At the r²SCAN with HSE06 band edges level, S on the Si site in tetragonal SiS2 (I-42d, tetragonal) (in the growth limit that most favours this defect) shows a defect formation energy at mid-gap of 2.53 eV.